DFT results

PET-OMat-S (machine-learned potential) predicts that K₂TaNbO₆ (#160) ((0001) in-plane biaxial strain of +2.25%) has an average volume per atom of 13.9 A^3/atom.

PET-MAD-S 1.6+D3(BJ) (machine-learned potential) gives MgZn3Cl8 (Immm) an average volume per atom of 20.8 A^3/atom.

DFT-PBEsol predicts that BaSrRu₂O₆ (#38) has an average volume per atom of 12.4 A^3/atom.

DFT-PBE predicts that TiSiC₂ (#186) has an average volume per atom of 11.8 A^3/atom.